Calculated properties

DFT (PBEsol) gives the (11-20) surface plane of cadmium sulfide (No. 194) (11.5 Å thick film) an ionization potential of 6.20 eV. Experimentally, CdS (P63mc) has an ionisation energy of 7.21 eV.